Q: What does one-shot HSE06 on r2SCAN+rVV10 orbitals and geometries give for an M-phase (P21/c) Hf0.5Zr0.5O2 (111) film with 5 layers of metal ions and vacuum on both sides (Hf/Zr alternating plane by plane, after adsorption of 1 NH3 per side per 49 Å² cell) (remark: not checked against measurements; sensitive to the arrangement of H)?
A: The Δ(E_vac − E_VBM) relative to the bare film (bulk VBM, mean of the two faces) is -1.19 eV.

Task: estimate the one-shot HSE06 on r2SCAN+rVV10 orbitals and geometries result for a slab model of the orthorhombic Pca21 ZrO2 (010) surface (free-standing, 6 cation layers) (polar axis [001], HF-covered surfaces (1 HF/27 Å² each)) (remark: not checked against measurements; sensitive to the arrangement of H).
Answer: Δ(E_vac − E_VBM) relative to the bare film (bulk VBM, mean of the two faces) 0.55 eV